- free-standing (001) slab of polar orthorhombic (Pca21) ZrO2 with 6 cation layers, polar axis c, 1 by 2 cell, positive face plus 2 OH⁻, negative face plus 2 H⁺, La for Zr (1) and F for O (1) per 53 Å² cell, middle-layer dopants: r²SCAN on r²SCAN+rVV10 geometries (remark: not checked against measurements; includes a rearrangement of a face) energy of solution of La from hexagonal La2O3 and HF, releasing monoclinic ZrO2 and H2O -0.999 eV per La
- unsupported (110) slab of rutile GeO2 (space group P42/mnm) containing 6 cation layers, 2×1 lateral cell (36 Å²), no adsorbates, 2 substitutional La at Ge sites and 1 V_O, dopants in the subsurface cation layer: LDA on r²SCAN+rVV10 geometries (remark: not checked against measurements) solution energy (taking up hexagonal La2O3 and giving off rutile GeO2) 1.073 eV per La, E_vac offset change vs. undoped film (dopant-side face − far face) -1.49 eV
- free-standing (001) slab of polar orthorhombic (Pca21) Hf0.5Zr0.5O2 with 6 cation layers, polar axis c, Hf and Zr in alternate planes, 1×2 cell, with 2 × (OH⁻ added on the positive face and H⁺ added on the negative face), doped with 1 La for Hf and 1 F for O per 53 Å² cell, dopants in the outermost cation layer at the polarization's negative face: LDA on r²SCAN+rVV10 geometries (remark: not checked against measurements) energy of solution of La from hexagonal La2O3 and HF, releasing monoclinic HfO2 and H2O -2.903 eV per La
- a free-standing (110) film of 6 cation layers cut from rutile (P42/mnm) TiO2, 2×1 cell, bare, doped with 1 La for Ti and 1 interstitial H per 38 Å² cell, dopants in the middle layers: PBEsol on r²SCAN+rVV10 geometries (remark: not checked against measurements) solution energy (taking up hexagonal La2O3 and H2O and giving off rutile TiO2) 1.294 eV per La, absolute change in vacuum-level offset upon doping 1.73 eV